We ran r2SCAN on Zr<sub>3</sub>Co<sub>2</sub>PdAl<sub>3</sub>(10-10) in P-62m (film thickness 18.0 Å) and found that its mean nearest-neighbour distance is 2.568 Å, its distance between the top and bottom atomic planes of the slab is 16.73 Å and its shortest nearest-neighbor distance is 2.488 Å.
When Hf substituting for Ga (site 1 of 2) in GaSe in P-6m2 (1 in 16) is calculated with PBEsol+SOC (remark: doubtful: the moment doesn't fit the electron count, so bands are partly filled on this k-mesh), the net μ<sub>spin</sub> per cell is 0.866 μB, the maximum spin magnetic moment on a single atom is 0.287 μB and the largest absolute orbital contribution to an atom's magnetic moment is 0.041 μB.
We ran PBEsol on PbCd<sub>2</sub>Se<sub>3</sub>(010) in C2/c (film thickness 6.2 Å) and found that its E<sub>surf</sub> is 0.56 J/m².
We ran r2SCAN on an Au<sub>Al</sub> center in L12 titanium trialuminide (1-in-24 replacement) and found that its electronic DOS in a window of about ±0.4 eV centered on the Fermi energy is 0.483 states/eV per atom.
When a neutral Se vacancy (site 2 of 3) in HgZn5S3Se3 in Pm (24-atom cell, from the pure elements) is calculated with HSE06 (remark: doubtful: it includes the strain energy of another functional's geometry), the E<sub>form</sub> is 3.84 eV.
We ran OFR2 on rock-salt ZrC in Fm-3m and found that its electronic DOS in a window of about ±0.4 eV centered on the Fermi energy is 0.152 states/eV per atom.
When stannite-type CuZn<sub>2</sub>InS<sub>4</sub>(100) (film thickness 10.8 Å) is calculated with r2SCAN, the CBM depth below vacuum is 3.55 eV.
When Ti<sub>4</sub>CrN<sub>5</sub> in I4/mmm is calculated with PBEsol (remark: not the ground state), the elastic stiffness c13 is 130.7 GPa, the elastic stiffness c33 is 628.4 GPa, the elastic stiffness c44 is 149.8 GPa, the maximum spin magnetic moment on a single atom is 2.010 μB, the Poisson's ratio (Hill) is 0.239 and the polycrystalline P-wave velocity is 9.778 km/s.
When CdAt2 in R-3m is calculated with r²SCAN+D3(BJ), the formation energy per atom is -0.79 eV per atom.
We ran PBEsol on Pt<sub>3</sub>In<sub>2</sub>Sb(010) in Cmcm (film thickness 3.5 Å) and found that its electronic DOS in a window of about ±0.2 eV centered on the Fermi energy is 0.374 states/eV per atom.
When an In<sub>Si</sub> center in CsKSiH<sub>6</sub> in F-43m (1-in-8 replacement) is calculated with PBEsol, the net μ<sub>spin</sub> per cell is 1 μB and the maximum spin magnetic moment on a single atom is 0.102 μB.
We ran BEEF-vdW on a neutral Cu<sub>Se</sub> center (3-fold site) in Pt<sub>4</sub>CuSe<sub>8</sub> in R-3m (simulation box of 26 atoms) and found that its electronic DOS in a window of about ±0.4 eV centered on the Fermi energy is 0.370 states/eV per atom.